amorphous InGaZnO4 with a low mass density of 4.75 g cm⁻³, Ga atom (bonded to 4 O; 3.92 Å from the defect) at interstitial H (charge -1; as H on metal; nearest metals In at 1.9 Å, In at 2.1 Å, In at 2.8 Å, In at 2.8 Å and Zn at 2.9 Å)
functional: HSE06 on r2SCAN geometries
remark: such values missed their lab check; a learned potential made the glass; the structure isn't a minimum in HSE06; usually not the lowest form at this charge
quadrupole coupling C_Q of ⁷¹Ga: 18.4 MHz